Computed values

When wurtzite ZnS alloyed with Cd at 8.33% of the cation sites (σ = 0, Zn44Cd4S48 SQS (one configuration), homogeneous P reversal, wurtzite → h-BN-like → inverted wurtzite) is calculated with HSE06 on r²SCAN+rVV10 geometries (remark: not checked against measurements), the ferroelectric switching barrier is 323.2 meV per formula unit.
When polar orthorhombic (Pca21) Hf0.5Zr0.5O2 with Ca on 6.25% of the cation sites and compensating vacancies on 3.12% of the O sites ((111) film at 0% biaxial strain, one quasi-random Hf15Zr15Ca2O62 cell, lowest unconstrained path found for polarization reversal in 32 formula units) is calculated with r²SCAN+rVV10 (remark: not checked against measurements), the ferroelectric switching barrier is 28.2 meV per formula unit.